Computed values

Calculations on orthorhombic RhCaGe$_3$ in Cmmm with DFT-r2SCAN yield an interband ε2 (0.5 eV) of 65, an interband ε2 (0.75 eV) of 36, an interband ε2 (1 eV) of 28, an interband ε2 (1.25 eV) of 19, an interband ε2 (1.5 eV) of 16 and an interband ε2 (2 eV) of 10.
Calculations on ScSn2 in Cmmm with DFT-r2SCAN yield an interband ε2 (0.5 eV) of 65, an interband ε2 (0.75 eV) of 64, an interband ε2 (1 eV) of 45, an interband ε2 (1.25 eV) of 29, an interband ε2 (1.5 eV) of 27 and an interband ε2 (2 eV) of 26.
Calculations on rhombohedral Zn$_8$AuSc$_3$ in R3m with DFT-r2SCAN yield an interband ε2 (3 eV) of 11 and an interband ε2 (5 eV) of 12.
With DFT-r2SCAN, we obtain for tetragonal AlZn$_3$Pd$_4$Sr$_2$ in P$\bar{4}$m2 an interband ε2 (3 eV) of 6.2 and an interband ε2 (5 eV) of 3.8.
Calculations on monoclinic Rh$_3$BaP$_2$ in C2/m with DFT-r2SCAN yield an interband ε2 (3 eV) of 9.7 and an interband ε2 (5 eV) of 5.9.
Calculations on SrIrIn4 in Pmma with DFT-r2SCAN yield an interband ε2 (0.5 eV) of 27, an interband ε2 (0.75 eV) of 13, an interband ε2 (1 eV) of 19, an interband ε2 (1.25 eV) of 21, an interband ε2 (1.5 eV) of 32 and an interband ε2 (2 eV) of 33.
Calculations on La2CoAl8 in P4/mmm with DFT-r2SCAN yield an interband ε2 (0.5 eV) of 26, an interband ε2 (0.75 eV) of 21, an interband ε2 (1 eV) of 29, an interband ε2 (1.25 eV) of 29, an interband ε2 (1.5 eV) of 32 and an interband ε2 (2 eV) of 29.
Calculations on cubic Rh$_2$Sb in Fm$\bar{3}$m with DFT-r2SCAN yield an interband ε2 (3 eV) of 12 and an interband ε2 (5 eV) of 6.3.
With DFT-r2SCAN, we obtain for Sr2Pd5As2 in P4/mmm an interband ε2 (0.5 eV) of 43, an interband ε2 (0.75 eV) of 25, an interband ε2 (1 eV) of 17, an interband ε2 (1.25 eV) of 9.9, an interband ε2 (1.5 eV) of 9.3 and an interband ε2 (2 eV) of 10.
Calculations on tetragonal ZnWTi$_2$ in P4/mmm with DFT-r2SCAN yield an interband ε2 (0.5 eV) of 62, an interband ε2 (0.75 eV) of 33, an interband ε2 (1 eV) of 18, an interband ε2 (1.25 eV) of 20, an interband ε2 (1.5 eV) of 25 and an interband ε2 (2 eV) of 22.
With DFT-r2SCAN, we obtain for tetragonal Pt$_4$CaSb$_2$ in P4$_2$/mnm an interband ε2 (0.5 eV) of 60, an interband ε2 (0.75 eV) of 72, an interband ε2 (1 eV) of 35, an interband ε2 (1.25 eV) of 32, an interband ε2 (1.5 eV) of 23 and an interband ε2 (2 eV) of 15.
Calculations on La3IrAu in Cmcm with DFT-r2SCAN yield an interband ε2 (3 eV) of 7.7 and an interband ε2 (5 eV) of 8.3.
With DFT-r2SCAN, we obtain for monoclinic Sc$_4$C$_7$ in P2$_1$/c an interband ε2 (0.5 eV) of 1.0, an interband ε2 (0.75 eV) of 6.0, an interband ε2 (1 eV) of 5.7, an interband ε2 (1.25 eV) of 7.9, an interband ε2 (1.5 eV) of 10 and an interband ε2 (2 eV) of 16.
Calculations on LiB15 in Imma with DFT-r2SCAN yield an interband ε2 (3 eV) of 5.1 and an interband ε2 (5 eV) of 6.9.
Calculations on rhombohedral V$_4$Pd$_3$CaO$_{12}$ in R$\bar{3}$ with r2SCAN+U yield an interband ε2 (3 eV) of 4.7 and an interband ε2 (5 eV) of 8.2.
With DFT-r2SCAN, we obtain for monoclinic AlNi$_2$P in P2$_1$/c an interband ε2 (3 eV) of 13 and an interband ε2 (5 eV) of 12.